## W diffusion along the Σ5 twist grain boundary on the (001) plane of fcc Rh
RPBE results
remark: the same calculation in r2SCAN missed its lab check
migration barrier of the pair of substitutional W and a vacancy on Rh sites (along [310]): 0.91 eV
migration barrier of the pair of substitutional W and a vacancy on Rh sites (along [-130]): 0.88 eV
migration barrier of the W interstitial or interstitialcy (along [310]): 0.90 eV
migration barrier of the W interstitial or interstitialcy (along [-130]): 0.92 eV